Calculated properties

| formula | symmetry | method | remark | energy of mixing ΔE_mix (reference states: Mg₂SnGeO₆ and Mg₂SiGeO₆, both in space group Cm) [meV atom⁻¹] |
|---|---|---|---|---|
| Mg₄SnSiGe₂O₁₂ | #1 | PBE | doubtful: it includes the strain energy of another functional's geometry | -24.63 |